First-principles data

With DFT (r2SCAN), we obtain for polar orthorhombic (Pca21) ZrO2 with N on 3.12% of the anion sites and F on 3.12% of the anion sites (Zr32O60N2F2 cell at its equilibrium lattice parameters) (remark: not checked against measurements) a Hill-averaged bulk modulus of 208 GPa and an isotropic aggregate shear modulus, (GV + GR)/2 of 105 GPa.
Calculations on monoclinic (P21/c) Hf0.5Zr0.5O2 with La on 6.25% of cation sites and F on 3.12% of anion sites (fully relaxed, single Hf15Zr15La2O62F2 SQS) with r²SCAN+rVV10 (remark: not checked against measurements) yield a Hill-averaged bulk modulus of 159 GPa and an isotropic aggregate shear modulus, (GV + GR)/2 of 85 GPa.
Calculations on the polar Pca2₁ phase of HfO2 with 3.12 cat.% Sc and 3.12 cat.% Nb (fully relaxed, single Hf30ScNbO64 SQS) with DFT (LDA) (remark: not checked against measurements) yield a Hill-averaged bulk modulus of 236 GPa and an isotropic aggregate shear modulus, (GV + GR)/2 of 119 GPa.
With DFT (PBEsol), we obtain for Pca21-phase Hf0.5Zr0.5O2 with Mo on 12.5% and vacancies on 6.25% of the cation sites, the vacancies compensating the dopant charge (fully relaxed, single Zr14Hf12Mo4O64 SQS) (remark: not checked against measurements; uncertain, as one strain is very soft) a Hill-averaged bulk modulus of 138 GPa and an isotropic aggregate shear modulus, (GV + GR)/2 of 55 GPa.
Calculations on the polar Pca2₁ phase of HfO2 with 12.5 cat.% Gd and 12.5 cat.% Ta (fully relaxed, single Hf24Gd4Ta4O64 SQS) with hybrid DFT (HSE06) (remark: not checked against measurements) yield a Hill-averaged bulk modulus of 188 GPa and an isotropic aggregate shear modulus, (GV + GR)/2 of 103 GPa.
With DFT (LDA), we obtain for ZrO2:Ce in the polar orthorhombic phase at 6.25% cation substitution, the dopants filling adjacent (010) cation planes in turn (Zr30Ce2O64 cell at its equilibrium lattice parameters) (remark: not checked against measurements) a Hill-averaged bulk modulus of 221 GPa and an isotropic aggregate shear modulus, (GV + GR)/2 of 105 GPa.
With DFT (LDA), we obtain for ZrO2 (polar orthorhombic, No. 29) doped with La on 3.12% of cation sites and Cl on 1.56% of anion sites (fully relaxed, single Zr31LaO63Cl SQS) (remark: not checked against measurements) a Hill-averaged bulk modulus of 212 GPa and an isotropic aggregate shear modulus, (GV + GR)/2 of 104 GPa.
Calculations on the polar Pca2₁ phase of ZrO2 with 12.5 cat.% Gd and compensating vacancies on 3.12% of O sites (fully relaxed, single Zr28Gd4O62 SQS) with DFT (PBEsol) (remark: not checked against measurements; a more distorted form of the stress-free polar phase is lower) yield a Hill-averaged bulk modulus of 201 GPa and an isotropic aggregate shear modulus, (GV + GR)/2 of 84 GPa.
With DFT (PBEsol), we obtain for Pca2₁ HfO2 with 25% Zr on the cation sites (fully relaxed, single Hf24Zr8O64 SQS) (remark: not checked against measurements) a Hill-averaged bulk modulus of 218 GPa and an isotropic aggregate shear modulus, (GV + GR)/2 of 111 GPa.
With hybrid DFT (HSE06), we obtain for the polar Pca2₁ phase of Hf0.5Zr0.5O2 with 6.25 cat.% Ho and compensating vacancies on 1.56% of O sites (fully relaxed, single Hf15Zr15Ho2O63 SQS) (remark: not checked against measurements) a Hill-averaged bulk modulus of 208 GPa and an isotropic aggregate shear modulus, (GV + GR)/2 of 104 GPa.
Calculations on Zr-doped o-HfO2 (Pca2₁) at 75% of the cation sites, with the dopants layered in successive adjacent cation planes perpendicular to a (Zr24Hf8O64 cell at its equilibrium lattice parameters) with r²SCAN+rVV10 (remark: not checked against measurements) yield a Hill-averaged bulk modulus of 217 GPa and an isotropic aggregate shear modulus, (GV + GR)/2 of 113 GPa.
Calculations on Ba/W co-substituted ZrO2 (monoclinic, P21/c) with cation fractions of 6.25% and 6.25%, respectively (fully relaxed, single Zr28Ba2W2O64 SQS) with r²SCAN+rVV10 (remark: not checked against measurements) yield a Hill-averaged bulk modulus of 176 GPa and an isotropic aggregate shear modulus, (GV + GR)/2 of 63 GPa.